Simulation summary

DFT (LDA) run on BiSbTe3, sheet, 180°-twisted bilayer with Te directly above non-interfacial Te finished: computed direct band gap = 0.522 eV
DFT-PBEsol run on Y2CF (R-3m) finished: mass per unit volume = 5.517 g cm⁻³, average nearest-neighbor distance = 2.463 Å, lattice parameter along the a axis = 3.548 Å, c = 17.30 Å, mean Y–neighbor distance (6 nearest neighbors) = 2.508 Å
LAK run on gallium monoselenide, sheet, parallel bilayer, Se-on-Se stacking finished: ionization energy = 5.88 eV
vdW-DF-cx run on HfTiN (Pmn21) finished: ΔHf = -1.55 eV per atom